Computed values

* Ru(cyclo[C(CHCH3)CHCHCHCH]) adsorbed on Al-terminated RuAl(100): RPBE//rev-vdW-DF2 (remark: the same calculation in rev-vdW-DF2 missed its lab check) formation energy with Ru(s), CH4(g) and H2(g) as reference states 8.20 eV